Computed values

amorphous InGaZnO4 generated with a cooling rate of 270 K/ps, O atom (bonded to 2 In and 1 Ga; to 2 In, 1 Ga and 1 Zn without the defect; 3.06 Å from the defect) at an O vacancy (charge +2; the missing O was bonded to 1 In, 1 Ga and 1 Zn; nearest metals In at 2.6 Å, Zn at 2.7 Å, Zn at 2.8 Å, Ga at 2.9 Å and In at 3.1 Å)
functional: LAK on r2SCAN geometries
remark: such values missed their lab check; a learned potential made the glass; includes a lasting rearrangement of the glass
¹⁷O quadrupole coupling constant (C_Q): 4.47 MHz

amorphous In-Ga-Zn oxide (In:Ga:Zn = 3:1:2), O atom (bonded to 2 In, 1 Ga and 1 Zn; 3.05 Å from the defect) at an O vacancy (charge 0; the missing O was bonded to 1 In, 1 Ga and 2 Zn; nearest metals Ga at 1.7 Å, Zn at 1.8 Å, Zn at 1.9 Å, In at 2.6 Å and Ga at 3.3 Å)
functional: HSE06 on r2SCAN geometries
remark: such values missed their lab check; a learned potential made the glass
¹⁷O quadrupole coupling constant (C_Q): 3.57 MHz

a-InGaZnO (In:Ga:Zn = 1:1:2), O atom (bonded to 1 Ga and 2 Zn at 1.83 to 1.99 Å), defect-free, quenched sample 5
functional: r2SCAN
remark: such values missed their lab check; a learned potential made the glass
¹⁷O quadrupole coupling constant (C_Q): 5.33 MHz
electric field gradient asymmetry parameter: 0.58

amorphous Ga-Zn oxide (Ga:Zn = 1:1), O atom (bonded to 1 Ga and 3 Zn; 2.66 Å from the defect) at interstitial H (charge -1; as H on metal; nearest metals Zn at 1.6 Å, Ga at 2.6 Å, Zn at 2.6 Å, Zn at 3.0 Å and Ga at 3.1 Å)
functional: r2SCAN
remark: such values missed their lab check; a learned potential made the glass; usually not the lowest form at this charge
¹⁷O quadrupole coupling constant (C_Q): 1.96 MHz
electric field gradient asymmetry parameter: 0.54

a-InGaZnO (In:Ga:Zn = 2:1:3), O atom (bonded to 1 Ga and 3 Zn; to 1 In and 3 Zn without the defect; 1.70 Å from the defect) at an O vacancy (charge 0; the missing O was bonded to 1 In, 1 Ga and 2 Zn; nearest metals Zn at 1.7 Å, In at 1.7 Å, Ga at 2.0 Å, Zn at 2.4 Å and Zn at 3.5 Å)
functional: HSE06 on r2SCAN geometries
remark: such values missed their lab check; a learned potential made the glass; it may ionize in a larger cell; includes a lasting rearrangement of the glass
¹⁷O quadrupole coupling constant (C_Q): -1.49 MHz

amorphous In-Ga-Zn oxide (In:Ga:Zn = 1:1:4), O atom (bonded to 1 In and 3 Zn; 3.12 Å from the defect) at an O vacancy (charge 0; the missing O was bonded to 4 Zn; nearest metals Zn at 1.5 Å, Zn at 1.8 Å, Zn at 1.9 Å, Zn at 2.8 Å and Zn at 3.3 Å)
functional: r2SCAN
remark: such values missed their lab check; a learned potential made the glass; the sign means little, as η is near 1
¹⁷O quadrupole coupling constant (C_Q): -3.99 MHz
electric field gradient asymmetry parameter: 0.91

amorphous In-Ga-Zn oxide (In:Ga:Zn = 2:2:1), O atom (bonded to 1 In and 2 Ga at 1.83 to 2.17 Å), defect-free, quenched sample 8
functional: HSE06 on r2SCAN geometries
remark: such values missed their lab check; a learned potential made the glass
¹⁷O quadrupole coupling constant (C_Q): 5.48 MHz

a-InGaZnO (In:Ga:Zn = 3:1:1), O atom (bonded to 3 In and 1 Ga; to 3 In and 1 Zn without the defect; 2.04 Å from the defect) at an O vacancy holding one H (charge +1; as H on metal; the missing O was bonded to 2 In and 1 Ga; nearest metals Ga at 1.6 Å, In at 2.2 Å, In at 2.6 Å, In at 3.2 Å and In at 3.6 Å)
functional: HSE06 on r2SCAN geometries
remark: such values missed their lab check; a learned potential made the glass
¹⁷O quadrupole coupling constant (C_Q): -3.58 MHz

a-InGaZnO (In:Ga:Zn = 2:1:1), O atom (neighbours In at 2.05 Å (which has 4 O), In at 2.07 Å (5 O), In at 2.12 Å (5 O); 2.22 Å from the defect) at an O vacancy (charge +2; the missing O was bonded to 2 In and 2 Ga; nearest metals In at 2.2 Å, In at 2.5 Å, Ga at 2.5 Å, Ga at 2.6 Å and In at 3.0 Å)
functional: HSE06 on r2SCAN geometries
remark: such values missed their lab check; a learned potential made the glass; includes a lasting rearrangement of the glass
¹⁷O quadrupole coupling constant (C_Q): 5.37 MHz
electric field gradient asymmetry parameter: 0.55

In2O3 with an amorphous structure, O atom (bonded to 4 In; 3.37 Å from the defect) at an O vacancy holding one H (charge +1; as H on metal; the missing O was bonded to 3 In; nearest metals In at 2.2 Å, In at 2.2 Å, In at 2.3 Å, In at 3.8 Å and In at 3.8 Å)
functional: r2SCAN
remark: such values missed their lab check; a learned potential made the glass
¹⁷O quadrupole coupling constant (C_Q): 2.13 MHz
electric field gradient asymmetry parameter: 0.57

a-InGaZnO (In:Ga:Zn = 2:1:2), O atom (bonded to 2 In, 1 Ga and 1 Zn; to 2 In and 1 Ga without the defect; 3.84 Å from the defect) at interstitial H (charge -1; as a hydroxyl; nearest metals Ga at 2.3 Å, In at 2.4 Å, Zn at 2.7 Å, In at 2.7 Å and Zn at 2.8 Å)
functional: HSE06 on r2SCAN geometries
remark: such values missed their lab check; a learned potential made the glass; it may ionize in a larger cell; metals trap two of the electrons, and in HSE06 such forms are almost never as stable as charge +1; the sign means little, as η is near 1
¹⁷O quadrupole coupling constant (C_Q): -2.20 MHz

amorphous ternary oxide containing gallium and zinc in a mole ratio of 1 to 5, O atom (bonded to 1 Ga and 3 Zn; 2.94 Å from the defect) at interstitial H (charge +1; as a hydroxyl; nearest metals Ga at 2.3 Å, Zn at 2.6 Å, Ga at 2.7 Å, Zn at 2.9 Å and Zn at 3.1 Å)
functional: r2SCAN
remark: such values missed their lab check; a learned potential made the glass
¹⁷O quadrupole coupling constant (C_Q): -3.47 MHz
electric field gradient asymmetry parameter: 0.21

a-InGaZnO (In:Ga:Zn = 10:1:1), O atom (bonded to 4 In; 2.80 Å from the defect) at an O vacancy (charge 0; the missing O was bonded to 3 In; nearest metals In at 1.5 Å, In at 1.9 Å, In at 2.6 Å, In at 3.0 Å and In at 3.5 Å)
functional: HSE06 on r2SCAN geometries
remark: such values missed their lab check; a learned potential made the glass
¹⁷O quadrupole coupling constant (C_Q): 1.50 MHz

amorphous Ga-Zn oxide (Ga:Zn = 1:2), O atom (bonded to 2 Ga and 2 Zn at 1.87 to 2.38 Å), defect-free, quenched sample 2
functional: LAK on r2SCAN geometries
remark: such values missed their lab check; a learned potential made the glass
¹⁷O quadrupole coupling constant (C_Q): 3.58 MHz

a-InGaZnO (In:Ga:Zn = 5:1:6), O atom (bonded to 1 In and 3 Zn; 3.38 Å from the defect) at an O vacancy (charge +2; the missing O was bonded to 1 In, 1 Ga and 2 Zn; nearest metals Zn at 2.0 Å, Ga at 2.1 Å, In at 2.3 Å, Zn at 2.8 Å and Zn at 3.0 Å)
functional: HSE06 on r2SCAN geometries
remark: such values missed their lab check; a learned potential made the glass
¹⁷O quadrupole coupling constant (C_Q): 2.81 MHz

a-InGaZnO (In:Ga:Zn = 1:2:1), O atom (bonded to 2 Ga and 1 Zn; 2.77 Å from the defect) (the lower in coupling of 2 such) at an O vacancy holding one H (charge -1; as H on metal; the missing O was bonded to 1 In, 1 Ga and 1 Zn; nearest metals Ga at 1.7 Å, In at 2.1 Å, Zn at 2.5 Å, Ga at 2.9 Å and Ga at 3.1 Å)
functional: HSE06 on r2SCAN geometries
remark: such values missed their lab check; a learned potential made the glass; it may ionize in a larger cell; metals trap two of the electrons, and in HSE06 such forms are almost never as stable as charge +1
¹⁷O quadrupole coupling constant (C_Q): -3.32 MHz

amorphous ternary oxide containing indium and zinc in a mole ratio of 1 to 3, O atom (bonded to 2 In and 2 Zn; 3.98 Å from the defect) at an O vacancy (charge +2; the missing O was bonded to 4 In; nearest metals In at 2.2 Å, In at 2.5 Å, In at 2.6 Å, In at 2.6 Å and Zn at 2.9 Å)
functional: LAK on r2SCAN geometries
remark: such values missed their lab check; a learned potential made the glass
¹⁷O quadrupole coupling constant (C_Q): 2.84 MHz

a-InGaZnO (In:Ga:Zn = 1:3:6), O atom (bonded to 4 Zn; 3.30 Å from the defect) at an O vacancy (charge +2; the missing O was bonded to 1 Ga and 3 Zn; nearest metals Ga at 2.1 Å, Zn at 2.4 Å, Zn at 2.4 Å, Zn at 2.6 Å and Zn at 2.9 Å)
functional: HSE06 on r2SCAN geometries
remark: such values missed their lab check; a learned potential made the glass; includes a lasting rearrangement of the glass
¹⁷O quadrupole coupling constant (C_Q): 1.20 MHz

a-InGaZnO (In:Ga:Zn = 3:2:1), O atom (bonded to 1 In, 2 Ga and 1 Zn at 1.92 to 2.37 Å), defect-free, quenched sample 1
functional: LAK on r2SCAN geometries
remark: such values missed their lab check; a learned potential made the glass
¹⁷O quadrupole coupling constant (C_Q): 2.71 MHz

Ga2O3 with an amorphous structure, O atom (bonded to 4 Ga; to 3 Ga without the defect; 3.53 Å from the defect) at an O vacancy (charge +2; the missing O was bonded to 3 Ga; nearest metals Ga at 2.6 Å, Ga at 2.8 Å, Ga at 2.8 Å, Ga at 3.0 Å and Ga at 3.2 Å)
functional: HSE06 on r2SCAN geometries
remark: such values missed their lab check; a learned potential made the glass
¹⁷O quadrupole coupling constant (C_Q): -4.04 MHz

a-InGaZnO (In:Ga:Zn = 1:3:2), O atom (bonded to 1 In, 1 Ga and 1 Zn at 1.81 to 2.09 Å), defect-free, quenched sample 4
functional: LAK on r2SCAN geometries
remark: such values missed their lab check; a learned potential made the glass
¹⁷O quadrupole coupling constant (C_Q): 4.71 MHz

a-InGaZnO (In:Ga:Zn = 2:3:1), O atom (bonded to 4 In at 2.10 to 2.31 Å), defect-free, quenched sample 2
functional: LAK on r2SCAN geometries
remark: such values missed their lab check; a learned potential made the glass; the sign means little, as η is near 1
¹⁷O quadrupole coupling constant (C_Q): -2.22 MHz

amorphous ternary oxide containing indium and gallium in a mole ratio of 1 to 1, O atom (bonded to 1 In and 2 Ga; 3.12 Å from the defect) at an O vacancy (charge 0; the missing O was bonded to 2 In and 1 Ga; nearest metals Ga at 1.5 Å, In at 1.7 Å, In at 2.7 Å, Ga at 3.1 Å and Ga at 3.2 Å)
functional: r2SCAN
remark: such values missed their lab check; a learned potential made the glass
¹⁷O quadrupole coupling constant (C_Q): 4.70 MHz
electric field gradient asymmetry parameter: 0.31

amorphous ternary oxide containing indium and gallium in a mole ratio of 3 to 1, O atom (bonded to 2 In and 2 Ga at 1.86 to 2.55 Å), defect-free, quenched sample 2
functional: LAK on r2SCAN geometries
remark: such values missed their lab check; a learned potential made the glass
¹⁷O quadrupole coupling constant (C_Q): 4.30 MHz